DFT results

| Crystal | Symmetry | Method | ΔH_f [eV atom⁻¹] |
|---|---|---|---|
| monoclinic Ag2CaSnO4 | P2/m | r2SCAN | -1.5 |